{"compound": "bare Ge(111), with adatoms and rest atoms (2×2)", "system": "etch step CF3I(g) → CF3 (on 1 Ge) + I (on 1 Ge) (CF3I breaking its C-I bond), 1.66 nm² cell", "method": "RPBE//r²SCAN+rVV10", "remark": "not checked against measurements", "activation energy from the adsorbed state [eV]": 0.71, "ΔE_TS vs. isolated reactants [eV]": 0.64, "reverse barrier [eV]": 1.95}
{"compound": "TMS-capped α-cristobalite SiO2(101) (2.4 OTMS/nm², 2.4 OH/nm²)", "system": "etch step (*O)Si(CH3)3 + HF(g) + HF(g) → (*O)SiF(CH3)2 + CH4(g) + HF(g) (HF replacing CH3, with a second HF as the proton's relay), 1.63 nm^2 surface supercell", "method": "RPBE//r²SCAN+rVV10", "remark": "r2SCAN+rVV10 missed its lab check on barriers; a higher saddle may lie on the way", "activation energy from the adsorbed state [eV]": 1.81, "ΔE_TS (relative to the separated reactants) [eV]": 1.28, "reverse barrier from the adsorbed products [eV]": 2.97, "overall energy barrier, desorption included (largest energy rise from any state to any later state) [eV]": 1.81}